Simulation summary

## (111)-oriented YRhO3 surface (Pnma, no. 62)
r2SCAN results
remark: may be polar
surface energy: 2.01 J m-2

## (132)-oriented Mg4AgP3 surface (Imm2, no. 44)
r2SCAN results
surface energy: 0.67 J m-2

## (0001)-oriented K3Si2C12 surface (P-3m1, no. 164)
r2SCAN results
surface energy: 0.16 J m-2

## (101)-oriented TiCoB3 surface (Cmcm, no. 63), nonmagnetic calculation
r2SCAN results
surface energy: 3.02 J m-2